Computed values

- interstitial O in amorphous InGaZnO4 of low density (4.75 g/cm³), at a site where it rests at charge 0 as a peroxide ion, with O bonded to Ga at 1.89 Å, In at 2.15 Å, and O bonded to Zn at 2.05 Å, In at 2.22 Å: DD-PBE0 (remark: a learned potential made the glass; not checked against measurements, and a related check on crystals missed; a single hole may be bound too weakly; one site in one model; includes a lasting rearrangement of the glass; a lower form of another sort isn't counted) effective U parameter (correlation energy) -1.19 eV